Calculated properties

formula & symmetry & case & lab value & theory & bulk modulus [GPa] \\
\hline
pyrite-type PtP2 & - & - & - & PBEsol & 197 \\
VTiHfN3 & I4mm & - & - & MACE-MPA-0 (machine-learned potential) & 254 \\
InCu2GaO4 & C2/m & - & - & MACE-MPA-0 (machine-learned potential) & 126 \\
bcc Ta & - & - & bulk modulus 200 GPa (bcc) & PBE & 191 \\
Sb & Pm-3m & - & Sb (trigonal, R-3m): bulk modulus 40.4 GPa (single crystal, 295 K, Reuss value from single-crystal elastic constants) & SevenNet-0 (machine-learned potential) & 46 \\
β-HgS & F-43m & on the lattice of CdS & unstrained HgS (α (cinnabar), P3121): bulk modulus 19.4 GPa (298 K) & PBEsol & 71 \\
GeSiO4 & I-4 & - & - & PBE & 28 \\
Hg7S5Se2 & I-4m2 & - & - & Stillinger-Weber (force field) & 63 \\
half-Heusler SnAuY & F-43m & - & - & rev-vdW-DF2 & 83 \\
Ge3Si7 & Cm & - & - & SevenNet-0 (machine-learned potential) & 78 \\
Co3Ru2Mo & P3m1 & - & - & MACE-MPA-0 (machine-learned potential) & 235 \\
In5GaAl2As6Sb2 & Pm & - & - & PET-MAD-S 1.6 (machine-learned potential) & 56 \\
BiNa3 & Fm-3m & - & - & PBEsol & 20 \\
SiGe & Cm & - & - & PET-OMat-S (machine-learned potential) & 72 \\
In2SeS & P-6m2 & - & - & LDA & 32 \\
TaHfO4 & P4/mmm & - & - & SevenNet-0 (machine-learned potential) & 256 \\
ScAlN2 & P3m1 & - & - & PBEsol & 166 \\
VSi & Fm-3m & - & - & CHGNet 0.3.0 (machine-learned potential) & 148 \\
ZnHgS2 & R3m & - & - & Stillinger-Weber (force field) & 87 \\
HgCd5S5Se & P31m & - & - & PBEsol & 59 \\
PtIrW2 & Pmm2 & - & - & MACE-MPA-0 (machine-learned potential) & 349 \\
NaIn3 & Pm-3m & - & - & PET-MAD-S 1.6 (machine-learned potential) & 32 \\
GaSb & - & - & bulk modulus 56 GPa (zincblende) & r2SCAN+D3(BJ) & 54 \\
CaCdMg2S4 & Cm & - & - & PBEsol & 52 \\